{"compound": "AgCa4Rh2", "space_group": "I4/mmm", "method": "r2SCAN meta-GGA", "DOS at the Fermi level [per eV per atom]": 0.47}
{"compound": "AlPd6Sc5", "space_group": "Immm", "method": "r2SCAN meta-GGA", "DOS at the Fermi level [per eV per atom]": 0.55}
{"compound": "BaGePt2", "space_group": "Pnma", "method": "r2SCAN meta-GGA", "DOS at the Fermi level [per eV per atom]": 0.43}
{"compound": "Si4Yb5", "space_group": "Pnma", "method": "r2SCAN meta-GGA", "DOS at the Fermi level [per eV per atom]": 2.20}
{"compound": "Cu2Ni4Zn", "space_group": "C2/m", "method": "r2SCAN meta-GGA", "DOS at the Fermi level [per eV per atom]": 0.72}
{"compound": "Br2CeEuO2", "space_group": "P4mm", "method": "r2SCAN+rVV10", "DOS at the Fermi level [per eV per atom]": 1.45}
{"compound": "HfSnTi", "space_group": "P6_3/mmc", "method": "r2SCAN meta-GGA", "DOS at the Fermi level [per eV per atom]": 0.22}
{"compound": "SrMg2Au", "space_group": "Cmcm", "method": "r2SCAN meta-GGA", "DOS at the Fermi level [per eV per atom]": 0.51}
{"compound": "BiZr2", "space_group": "I4/mmm", "method": "r2SCAN meta-GGA", "DOS at the Fermi level [per eV per atom]": 0.64}
{"compound": "Pt3Ti2Zn", "space_group": "C2/m", "method": "r2SCAN meta-GGA", "DOS at the Fermi level [per eV per atom]": 0.39}
{"compound": "GeZn2Zr", "space_group": "I4/mmm", "method": "r2SCAN meta-GGA", "DOS at the Fermi level [per eV per atom]": 0.33}
{"compound": "FeMnTe4", "space_group": "P2/m", "method": "r2SCAN+rVV10", "DOS at the Fermi level [per eV per atom]": 0.47}
{"compound": "BaIn6Sn", "space_group": "P4/mmm", "method": "r2SCAN meta-GGA", "DOS at the Fermi level [per eV per atom]": 0.39}
{"compound": "Nb3Sn2V4", "space_group": "P-3m1", "method": "r2SCAN meta-GGA", "DOS at the Fermi level [per eV per atom]": 0.43}
{"compound": "Cu3S3Tl", "space_group": "Pm-3n", "method": "r2SCAN meta-GGA", "DOS at the Fermi level [per eV per atom]": 0.64}
{"compound": "Eu6AsO12", "space_group": "R-3", "method": "r2SCAN meta-GGA", "DOS at the Fermi level [per eV per atom]": 0.52}